DFT results

Calculations on an In atom (bonded to 5 O; 2.74 Å from the defect) at interstitial H (charge -1; as a hydroxyl; nearest metals In at 2.7 Å, In at 2.8 Å, In at 2.8 Å, Ga at 2.8 Å and Ga at 2.9 Å) in low-density a-InGaZnO4 (ρ = 4.75 g/cm³) with LAK on r²SCAN geometries (remark: such values missed their lab check, which had only other elements; a learned potential made the glass; it may ionize in a larger cell; metals trap two of the electrons, and in HSE06 such forms are almost never as stable as charge +1; includes a lasting rearrangement of the glass) yield a quadrupole coupling C_Q of ¹¹⁵In of -382 MHz.